[transition-state theory on PBEsol] a single Rh adatom at an A step (with a square microfacet), with Si in every second site of its edge, of Rh(111) (remark: the same calculation in r2SCAN+rVV10 missed its lab check on barriers; the adatom is metastable, as it's lower once it enters or rearranges the surface; the added element's arrangement is assumed): hop frequency per pathway on the terrace at 25 °C = 3.6e+09 s⁻¹, hop frequency per pathway on the terrace at 100 °C = 1.3e+10 s⁻¹, hop frequency per pathway on the terrace at 250 °C = 5.6e+10 s⁻¹
[transition-state theory on PBEsol with r2SCAN+rVV10's prefactor] single Mo adatom at a densely packed step edge of Cu(100) (remark: the same calculation in r2SCAN+rVV10 missed its lab check on barriers; the adatom is metastable, as it's lower once it enters or rearranges the surface): hop frequency per pathway on the terrace at 25 °C = 250 s⁻¹, hop frequency per pathway on the terrace at 100 °C = 26000 s⁻¹, hop frequency per pathway on the terrace at 250 °C = 5.1e+06 s⁻¹, hop frequency per pathway on the terrace at 400 °C = 9.6e+07 s⁻¹